Computed values

LDA run on monoclinic Ti2MoZr6N3 in #12 finished: density of states within about 0.4 eV of the Fermi level = 0.771 states/eV per atom
vdW-DF-C09 run on tetragonal Tl2MgSiS4 in #121 finished: volume = 23.3 Å³/atom